DFT results

CeThN2 [R-3m]
functional: r²SCAN+rVV10
net spin moment: 0.00 μB/atom

SrHf3N4 [P63/mmc]
functional: r²SCAN
net spin moment: 0.00 μB/atom

Sc7NbN8 (scandium niobium nitride) [Fm-3m, no. 225]
functional: r²SCAN
net spin moment: 0.00 μB/atom

MgTiN2 (magnesium titanium nitride) [P6_3/mmc, no. 194]
functional: r²SCAN
net spin moment: 0.00 μB/atom

Ca8Ge7VO24 [P-1, no. 2]
functional: r²SCANh
remark: the magnetic order is undecided
net spin moment: 0.03 μB/atom

AgHg2AlS4 [I-42m]
functional: HSE
net spin moment: 0.00 μB/atom

CuZn2InSe4 [I-42m]
functional: r²SCANh
net spin moment: 0.00 μB/atom

langasite-type La3Ga5HfO14
functional: r²SCAN
net spin moment: 0.00 μB/atom

RuSi15C16 [Cm, no. 8]
functional: r²SCAN
net spin moment: 0.00 μB/atom

HfZrZnN [Cmcm]
functional: r²SCAN
net spin moment: 0.00 μB/atom

Zn2SiO4-II
functional: r²SCANh
net spin moment: 0.00 μB/atom

Hf2CSe [P6_3/mmc, no. 194]
functional: r²SCAN+rVV10
net spin moment: 0.00 μB/atom

xenotime-type DyAsO4
functional: r²SCAN+rVV10
remark: 4f moments left out
net spin moment: 0.00 μB/atom

In36OsTe17Se18 [Cm, no. 8]
functional: r²SCAN+rVV10
net spin moment: 0.00 μB/atom

In8GeSi7O28 [Cm, no. 8]
functional: B3LYP
net spin moment: 0.00 μB/atom

SbSiTe3 [P-31m, no. 162]
functional: HSE06+D3
net spin moment: 0.00 μB/atom